Simulation summary

Calculations on the decomposition of surface-bound HCOOH to surface-bound CHOH and O on Mo(321) with 9.0 coadsorbed CO per nm² (cell cross-section 1.11 nm^2) with rev-vdW-DF2 (remark: this method missed its lab check on clean surfaces' barriers; the layer rearranges into a higher form than its reference, and a lower one may exist; the layer has a lower arrangement that the search missed; the barrier may be too high, as the path starts above the reactants' lowest state; the search may have missed a lower arrangement of the layer) yield an ETS − E(separately adsorbed products) of 1.39 eV.